| crystal | space group | case | theory | remark | top optical phonon [cm⁻¹] |
|---|---|---|---|---|---|
| ordered AlSCl0.5Br0.5 | #8 | +2.4% biaxial strain in (010), no Poisson relaxation | r2SCAN+D3(BJ) | without LO-TO splitting | 568 |
| Ca-Ni-In-Zn compound CaNi2InZn2 | #164 | at the lattice parameters of CaNi2AgZn2 | MACE-MPA-0 (machine-learned potential) | without LO-TO splitting | 206 |
| SiBr3 (hexabromodisilane) | #148 | - | PBEsol+D3 | without LO-TO splitting | 555 |
| ordered SrCd2Al0.5In0.5Si | #5 | at the lattice parameters of Sr2Zn4AlInSi2 | PET-MAD-S 1.6 (machine-learned potential) | without LO-TO splitting | 422 |
| rubidium yttrium chloride Rb3YCl6 | #148 | at the lattice parameters of Rb3LaCl6 | SevenNet-0 (machine-learned potential) | without LO-TO splitting | 239 |
| Ba-Ni-Cd compound Ba2NiCd | #160 | - | HSE06 | without LO-TO splitting | 136 |
| ordered GeS0.5Se0.25Te0.25 | #8 | under an applied pressure of 1.5 GPa | MACE-MPA-0 (machine-learned potential) | without LO-TO splitting | 240 |
| strontium molybdenum fluoride SrMoF6 | #149 | - | BEEF-vdW | without LO-TO splitting | 576 |